Simulation summary

## ordered Sn0.6Si0.2Ge0.2 (Imm2)
GFN1-xTB (tight binding) results
ΔE_mix vs. Imm2 Sn3Si2 and Imm2 Sn3Ge2: -73.97 meV/atom